When atomic H adsorbed on Ir(211) precovered with 12.8 F per nm² (1.09 nm² cell) is calculated with r2SCAN+rVV10//rev-vdW-DF2 (remark: the same calculation in rev-vdW-DF2 missed its lab check on clean surfaces), the E_f [reference species: H₂(g)] is -0.41 eV and the ΔΔE_ads vs. clean surface (positive = weaker binding) is 0.50 eV.